With ωB97M-V without VV10//ωB97X-D3(BJ), we obtain for gaseous V(NHMe)4 (name: tetrakis(methylamido)vanadium) (remark: not checked against measurements) an orientationally averaged static electronic polarizability of 19.7 Å³.